First-principles data

tetragonal Rh2AgZn3 intermetallic in No. 123, (101)-oriented surface, 11.5 Å thick film by WC => work function 3.88 eV
tetragonal AgCuHgGeTe4 in No. 82, point defect Ge_Ag⁰, 32-atom cell, μi = μi(pure element) by r2SCAN+SOC (remark: doubtful: it includes the strain energy of another functional's geometry) => formation energy 1.54 eV
rhombohedral Y4Ir2Pd intermetallic in No. 166, (10-11)-oriented surface, 8.2 Å thick film by rMS-RPBEl => density of states within about 0.2 eV of the Fermi level 0.791 states/eV per atom
hexagonal magnesium copper phosphide (MgCuP) in No. 189, (10-10)-oriented surface, 16.3 Å thick film by hybrid DFT (HSE06) (remark: doubtful: it includes the strain energy of another functional's geometry) => surface energy 1.08 J/m2
Ti2ZnN in P63/mmc, (10-10) surface, 12.9 Å film by r2SCAN+D3(BJ)-ATM (remark: doubtful: it includes the strain energy of another functional's geometry) => surface energy 2.59 J/m2
monoclinic NiC4N2H8O4 in No. 12, 2D sheet, 2-layer by DFT (r2SCAN) => ionization potential 5.33 eV
monoclinic B4PAs2Sb(010) in No. 8, 8.5 Å thick film by TPSS => electron affinity 4.71 eV
rhombohedral silver orthotellurate (Ag6TeO6) in No. 148, (11-20)-oriented surface, 10.3 Å thick film by SG4 => electron affinity 4.66 eV
tetragonal WCr4 intermetallic in No. 87, (110)-oriented surface, 13.7 Å thick film by DFT-PBEsol => work function 3.95 eV
MnPd2Sn in Fm-3m, (110) surface, 4.5 Å film by DFT-PBEsol => surface energy 1.24 J/m2
trigonal Zr2TiRe8Al intermetallic in No. 156 by MACE-MPA-0 (machine-learned potential) => formation energy -0.22 eV/atom
Ba2CaIn2Sb4 in C2/m by DFT (r2SCAN) => shortest distance between two atoms 2.885 Å
trigonal Ti2Sn3S6Se4 in No. 156, point defect Bi_Se (site 1 of 4), 1/12 substitution by MS0 (remark: doubtful: it includes the strain energy of another functional's geometry) => substitution energy 1.65 eV
hexagonal ordered HfSb0.25As0.25P0.5(11-20) in No. 187, 9.3 Å thick film by rev-vdW-DF2 => density of states within about 0.2 eV of the Fermi level 0.434 states/eV per atom
RaMnSbF in P4/nmm, (100) surface, 9.0 Å film by HSE03 (remark: not the ground state) => largest spin moment on one atom 4.063 μB
cubic calcium metasilicate perovskite, point defect Au_Ca, 1/8 substitution by LMBJ => net spin moment of the cell 1 μB, largest spin moment on one atom 0.557 μB
tetragonal TiTa2Ru4Al intermetallic in No. 123, (110)-oriented surface, 8.7 Å thick film by HSEsol => density of states within about 0.2 eV of the Fermi level 0.321 states/eV per atom
orthorhombic silver indium hafnium sulfide (AgInHfS3) in No. 63, (110)-oriented surface, 10.5 Å thick film by DFT (r2SCAN) => mean distance to the nearest neighbour 2.504 Å, distance between the film's outermost nuclei 9.773 Å, shortest distance between two atoms 2.365 Å
tetragonal lanthanum copper platinum germanide (La2Cu3PtGe4) in No. 115 by SG4 => density of states within about 0.4 eV of the Fermi level 0.434 states/eV per atom
ScZrN2 in P4/mmm by DFT (r2SCAN) => volume 11.7 Å³/atom
BiMnO3 in Pnma, (001) surface, 5.4 Å film by DFT-PBEsol => work function 3.73 eV
rhombohedral BaZnAl2 intermetallic in No. 166 by DFT-PBEsol => elastic constant C13 22.92 GPa, elastic constant C33 64.01 GPa, elastic constant C44 28.36 GPa, Poisson's ratio (Hill average) 0.237, longitudinal speed of sound in a polycrystal 4.319 km/s, transverse speed of sound in a polycrystal 2.536 km/s
UGe3 in Pm-3m, (111) surface, 9.6 Å film by DFT (r2SCAN) => mean distance to the nearest neighbour 2.875 Å, distance between the film's outermost nuclei 7.527 Å, shortest distance between two atoms 2.854 Å
SrCo4Ge6 in I-42m by DFT (r2SCAN) => volume 15.5 Å³/atom